Computed values

According to DFT-r2SCAN, La substituting for Ba (6-fold site) in Ba4RhO6 (space group I4/mmm) (1 in 12) has a mean density of states in a window of roughly ±0.4 eV centred on EF of 0.293 states/eV per atom.
According to SCAN, rhombohedral Hf4Zr2TiN7 (space group R3m) has a mean density of states in a window of roughly ±0.4 eV centred on EF of 0.322 states/eV per atom.
According to DFT-PBEsol, the Mn_{Cu} defect in tetragonal copper aluminate (CuAl2O4) (space group I4_1/amd) (1 in every 4 substituted) has a mean density of states in a window of roughly ±0.4 eV centred on EF of 0.517 states/eV per atom, a spin polarisation near the Fermi level of -24.86 %, a total magnetization of the cell of 6.282 μB and a maximum site-projected spin moment of 3.548 μB.
According to r²SCAN+rVV10, the Sb_{Se} defect (site 6 of 6) in trigonal TiMo2Se6 (space group P3m1) (1 in every 24 substituted) has a mean density of states in a window of roughly ±0.4 eV centred on EF of 0.325 states/eV per atom.